Computed values

Ca3Rh4Ga4 (I-43m)
functional: DFT (r2SCAN)
electric field gradient V$_{zz}$ at Ga: -9.01 ×10²¹ V/m²
electric field gradient asymmetry η at the gallium nucleus: 0.00
Ga quadrupolar coupling constant C$_{Q}$ (absolute value): 37.3 MHz
highest nuclear quadrupole resonance frequency of gallium: 18.6 MHz

SrGa2O4 (P21/c)
functional: DFT (r2SCAN)
K$_{0}$: 90 GPa

K$_{2}$MoO$_{6}$P (Fmm2, #42)
functional: r2SCAN+U
m$_{h}$* along a: 5.3 m₀
hole effective mass along c: 17 m₀

Zn2MnF6 (R3)
functional: r2SCAN+U
energy separation to the next valence band of the same spin: 0.00 eV
energy distance to the opposite-spin VBM: 1.96 eV

Ba2Au2Bi3 (C2/m)
functional: r2SCAN+rVV10
Ba 5d PDOS at E$_{F}$ (states/eV/Ba atom): 0.31
Au 5d PDOS at E$_{F}$ (states/eV/Au atom): 0.060
Bi 6s PDOS at E$_{F}$ (states/eV/Bi atom): 0.021
Bi 6p PDOS at E$_{F}$ (states/eV/Bi atom): 0.34

YSc2Ag6 (C2/m)
functional: DFT (r2SCAN)
unscreened Drude plasma frequency ħω_p: 3.09 eV
energy of the lowest plasmon mode: 10.59 eV
−ε′/ε″ (633 nm): 0.05
solar absorptance of an opaque sample: 45 %
T$_{lum}$ (film thickness 10 nm): 29 %
hyperbolic bandwidth: 0.00 eV

Ga$_{4}$Cu$_{3}$RhSr$_{2}$ (P-4m2, #115)
functional: DFT (r2SCAN)
average Sr Bader charge: 1.37 e
average Rh Bader charge: -0.86 e
average Cu Bader charge: -0.49 e
average Ga Bader charge: -0.11 e

NpMnY$_{2}$O$_{8}$ (C2/m, #12)
functional: DFT (r2SCAN)
m*$_{DOS}$ (electrons): 29 m₀
conduction band effective density of states N$_{c}$ at 300 K: 3.9e+21 cm^-3
energy of the next same-spin conduction band above the lowest conduction band: 0.03 eV
valence-band hole effective mass: 5.4 m₀
effective hole mass for density of states calculations: 8.4 m₀
effective valence band density of states (300 K): 6.1e+20 cm^-3